Calculated properties

Crystal & System & Theory & Remark & Result \\
\hline
crystalline Nb3TiN4 on amorphous HfO2 & - & r2SCAN with HSE06 band edges & a learned potential made the glass; doubtful & p-type Schottky barrier height 4.319 eV \\
R-3m HgIn(01-12) on Pnma Sr2Sn(100) & - & r2SCAN+rVV10 & - & shortest nearest-neighbor distance across the interface 2.97 Å; interfacial dipole 2.02 eV \\
junction between β-(Al0.25Ga0.75)2O3 and β-(Al0.375Ga0.625)2O3, strained to β-(Al0.25Ga0.75)2O3 (010) & - & a dielectric-dependent hybrid+SOC & this method failed a lab check: barrier for holes & VBO (β-(Al0.25Ga0.75)2O3 relative to β-(Al0.375Ga0.625)2O3) 0.037 eV \\
TiAl(101)/polar orthorhombic hafnia-type ZrO$_{2}$(210) & - & r2SCAN+rVV10 with HSE06 band edges & - & n-type Schottky barrier height 1.29 eV \\
P-6m2 WC(10-10) on Amm2 BaTiO3(100) & - & r2SCAN+rVV10 & - & shortest nearest-neighbor distance across the interface 2.07 Å; interfacial dipole 0.20 eV \\
O interstitial at the C54-TiSi$_{2}$(311)/Si(111) interface & 1.3×10¹⁴ per cm² & HSE06 & the contact is strongly strained; an idealized interface; the same calculation in r2SCAN failed its lab check & E$_{seg}$ (from bulk Si) -0.66 eV; segregation energy E$_{seg}$ referenced to C54-TiSi$_{2}$ bulk (negative = favors interface) -1.93 eV; ΔE$_{part}$ (C54-TiSi$_{2}$ − Si) 1.27 eV \\
cubic GaAs(110)/tetragonal ZnSnAs$_{2}$(110) heterojunction & - & r2SCAN+rVV10 & not checked against measurements & VBO (GaAs relative to ZnSnAs$_{2}$) -0.12 eV; CBO (GaAs relative to ZnSnAs$_{2}$) 0.53 eV \\
Cu(111)/LaPO$_{4}$(001) & - & r2SCAN+rVV10 & - & interfacial distance 1.94 Å \\
cubic CdSe(110)/chalcopyrite CuAlTe$_{2}$(110) heterojunction & - & r2SCAN+rVV10 with dielectric-dependent hybrid r2SCAN band edges & this method missed its lab check & CBO (CdSe relative to CuAlTe$_{2}$) -1.63 eV \\
orthorhombic RbO(011)/rocksaline MgMoN$_{2}$(0001) heterojunction & - & r2SCAN+rVV10 with HSE06 band edges & - & VBO (RbO relative to MgMoN$_{2}$) -2.79 eV; CBO (RbO relative to MgMoN$_{2}$) -0.57 eV \\
a-Al$_{2}$O$_{3}$ with a largely disordered RuY metal gate, with 2 interfacial O atoms per nm² & - & r2SCAN & a learned potential made the glass & Φ$_{m}$,vac (separated metal slab) 3.121 eV; work of adhesion W$_{ad}$ for rigid separation 3.397 J m⁻² \\
fcc Pt(111) contact to α-SeO$_{2}$(100) & - & r2SCAN+rVV10 with HSE06 band edges & this method failed a lab check: a barrier's change between two metals on one substrate & n-type Schottky barrier height 1.08 eV; p-type Schottky barrier height 3.94 eV \\
In(101)/Ta$_{2}$O$_{5}$(110) & - & r2SCAN+rVV10 & - & interfacial distance 2.25 Å \\
a-SiO$_{2}$ with an IrTi metal gate & - & r2SCAN & a learned potential made the glass & effective work function (EWF) 4.013 eV; Φ$_{m}$,vac (separated metal slab) 3.638 eV \\
Si→Sn substitution at the NiSi(101)/Si(111) junction interface & 1.95×10¹⁴ per cm² & r2SCAN & an idealized interface; this method failed its lab check & energy on the substitutional site in the interior of Si relative to the main interface site 0.54 eV; energy at the substitutional site in the sixth Si atomic layer relative to the main interface site 0.51 eV; energy change on moving the impurity from the main interface site to a substitutional site in the third atomic layer of Si 0.41 eV; energy difference ΔE (substitutional site in the 2nd Si atomic plane minus main interfacial site) 0.30 eV; energy difference ΔE for Si-site substitution in the first Si atomic layer, measured from the main interface site 0.35 eV; energy of the Si-site substitutional defect in the first atomic layer on the NiSi side, relative to the primary interface site 0.00 eV \\
junction between InAlP (In fraction 0.625) and Al$_{0.1875}$Ga$_{0.8125}$As$_{0.75}$P$_{0.25}$, strained to GaAs (001) & - & HSE06+SOC & - & CBO (Al$_{0.1875}$Ga$_{0.8125}$As$_{0.75}$P$_{0.25}$ relative to In$_{0.625}$Al$_{0.375}$P) -0.023 eV; VBO (In$_{0.625}$Al$_{0.375}$P relative to Al$_{0.1875}$Ga$_{0.8125}$As$_{0.75}$P$_{0.25}$) -0.430 eV; calculated band gap E$_{g}$ of In$_{0.625}$Al$_{0.375}$P 2.185 eV; calculated band gap E$_{g}$ of Al$_{0.1875}$Ga$_{0.8125}$As$_{0.75}$P$_{0.25}$ 1.731 eV \\
ZrNi$_{2}$Si$_{2}$ deposited on GaAs(100) & - & r2SCAN & - & γ$_{int}$ 0.95 J m⁻² \\
film of ferroelectric orthorhombic ZrO$_{2}$(100) on bcc W(100) & - & r2SCAN+rVV10 & an idealized interface; this method failed its lab check & static (relaxed-ion) inverse interfacial capacitance -0.3 m²/F; ΔEOT in the static (relaxed-ion) limit -0.1 Å \\
cubic ZrO$_{2}$(111)/trigonal HfS$_{2}$(0001) heterojunction & - & r2SCAN+rVV10 with HSE06 band edges & - & VBO (ZrO$_{2}$ relative to HfS$_{2}$) -0.42 eV; CBO (ZrO$_{2}$ relative to HfS$_{2}$) 2.73 eV \\
Pb in place of Ge or Si at the interface of Si0.5Ge0.5 on Ge(001) & 1.55×10¹⁴ per cm² & r2SCAN & the alloy is an ordered stand-in & energy at the Ge site in bulk Si$_{0.5}$Ge$_{0.5}$ relative to the main interface site 0.07 eV; energy at the Si site in bulk Si$_{0.5}$Ge$_{0.5}$ relative to the main interface site 0.06 eV \\
film of tetragonal CuAl$_{2}$(110) on cubic CdS(110) & - & r2SCAN+rVV10 & this method failed a lab check: work of separation & work per unit area to separate the interface into two free surfaces 1.14 J m⁻² \\
TiNi$_{2}$Ga deposited on ZnO(10$\bar{1}$0) & - & r2SCAN & - & γ$_{int}$ -0.09 J m⁻² \\
a-Si$_{0.9}$Dy$_{0.1}$O$_{1.95}$ on top of WS$_{2}$ monolayer & - & r2SCAN & a learned potential made the glass; this method failed its lab check & density ρ of the insulating film 2.776 g/cm^3; optical dielectric constant of the insulator 2.263 \\
Pb(111)/CaO(110) & - & r2SCAN+rVV10 with HSE06 band edges & - & n-type Schottky barrier height 1.90 eV \\